clean Ru(0001), HfCl4 adsorbed on a full inhibitor layer of diethyl disulfide (bound by Et2S2 → 2 C2H5S*; 2.5 per nm²), less one molecule per cell,, 1.57 nm² slab cell, gas phase at 10 Pa; transition-state theory on rev-vdW-DF2//r2SCAN+rVV10 (remark: not checked against measurements; with estimated vibrations); log10 of the equilibrium fractional coverage by the intact molecule, ignoring reactions (250 °C): 0.0
amorphous SiO2 with 4.1 OH per nm², MoCl5 adsorbed on a full inhibitor layer of trimethoxy(propyl)silane (bound by Si(nPr)(OMe)3 + H* → SiC5H13O2* + CH4O; 2.8 per nm²), less one molecule per cell,, 1.45 nm² cell, gas at 10 Pa; transition-state theory on optB88-vdW//r2SCAN+rVV10 (remark: not checked against measurements; one patch of a glass that a learned potential made; the slab has a lower form; with estimated vibrations); log10 of the equilibrium fractional coverage by the intact molecule, ignoring reactions (400 °C): -4.2
β-Si3N4(0001) with 6.0 × 10¹⁴ cm⁻² OH and 6.0 × 10¹⁴ cm⁻² NH, HfI4 adsorbed, 1.50 nm² slab cell, gas phase at 10 Pa; transition-state theory on ωB97M-V//r2SCAN+rVV10 (remark: not checked against measurements; includes a surface proton's move; the slab has a lower form); log10 of the equilibrium fractional coverage by the intact molecule, ignoring reactions (250 °C): 0.0
clean Mo(110), Mo(CO)6 adsorbed on a full inhibitor layer of benzenethiol (bound by PhSH → C6H5* + S* + ½ H2; 2.0 per nm²), 1.54 nm² slab cell, gas phase at 10 Pa; transition-state theory on optB88-vdW//r2SCAN+rVV10 (remark: not checked against measurements; with estimated vibrations); log10 of the equilibrium fractional coverage by the intact molecule, ignoring reactions (250 °C): -7.7
amorphous Al2O3 with 7.2 OH per nm², bis(cyclopentadienyl)dihydridomolybdenum adsorbed on a full inhibitor layer of acetic acid (bound by AcOH + OH* → C2H3O2* + H2O; 5.4 per nm²), less one molecule per cell,, 1.11 nm² cell, gas at 10 Pa; transition-state theory on ωB97M-V//r2SCAN+rVV10 (remark: not checked against measurements; one patch of a glass that a learned potential made; the reference layer relaxed to a lower form; the slab has a lower form; with estimated vibrations); log10 of the equilibrium fractional coverage by the intact molecule, ignoring reactions (250 °C): -5.0
hydroxylated m-ZrO2(-111) slab carrying 4.5 bridging OH per nm², dichlorobis(cyclopentadienyl)hafnium adsorbed, 1.33 nm² slab cell, gas phase at 10 Pa; transition-state theory on optB88-vdW//r2SCAN+rVV10 (remark: not checked against measurements; includes a rearrangement of the surface); log10 of the equilibrium fractional coverage by the intact molecule, ignoring reactions (250 °C): -0.1
clean TiN(100) surface, (2,4-dimethylpentadienyl)(ethylcyclopentadienyl)ruthenium adsorbed on a full inhibitor layer of ethanol (bound by EtOH → C2H5O* + ½ H2; 6.7 per nm²), 1.78 nm² slab cell, gas phase at 10 Pa; transition-state theory on rev-vdW-DF2//r2SCAN+rVV10 (remark: not checked against measurements; with estimated vibrations); log10 of the equilibrium fractional coverage by the intact molecule, ignoring reactions (250 °C): -11.2
clean W(110), Mo(CO)6 adsorbed on a full inhibitor layer of hexanethiol (bound by HexSH → C6H13S* + ½ H2; 6.1 per nm²), less one molecule per cell,, 1.48 nm² slab cell, gas phase at 10 Pa; transition-state theory on rev-vdW-DF2//r2SCAN+rVV10 (remark: not checked against measurements; the reference layer relaxed to a lower form; with estimated vibrations); log10 of the equilibrium fractional coverage by the intact molecule, ignoring reactions (250 °C): -9.4
amorphous Ta2O5 film surface with an areal OH density of 4.7/nm², tetrakis(dimethylamido)hafnium adsorbed on a full inhibitor layer of (dimethylamino)trimethylsilane (bound by SiMe3(NMe2) + H* → SiC3H9* + C2H7N; 3.9 per nm²), less one molecule per cell,, 1.27 nm² slab cell, gas phase at 10 Pa; transition-state theory on r2SCAN+rVV10 (remark: not checked against measurements; one patch of a glass that a learned potential made; the slab has a lower form; with estimated vibrations); log10 of the equilibrium fractional coverage by the intact molecule, ignoring reactions (250 °C): -10.3
amorphous HfO2 film surface with an areal OH density of 6.7/nm², dichlorobis(cyclopentadienyl)hafnium adsorbed on a full inhibitor layer of butanethiol (bound by BuSH + OH* → C4H9S* + H2O; 3.3 per nm²), 1.19 nm² slab cell, gas phase at 10 Pa; transition-state theory on ωB97M-V//r2SCAN+rVV10 (remark: not checked against measurements; one patch of a glass that a learned potential made; with estimated vibrations); log10 of the equilibrium fractional coverage by the intact molecule, ignoring reactions (250 °C): -5.3
clean Cu(111), HfCl4 adsorbed on a full inhibitor layer of pyridine (bound by pyridine → C5H4N* + ½ H2; 4.7 per nm²), less one molecule per cell,, 1.48 nm² slab cell, gas phase at 10 Pa; transition-state theory on r2SCAN+rVV10 (remark: not checked against measurements; it binds more strongly between the inhibitors; rates may be too high at low temperature; with estimated vibrations); log10 of the equilibrium fractional coverage by the intact molecule, ignoring reactions (250 °C): -5.9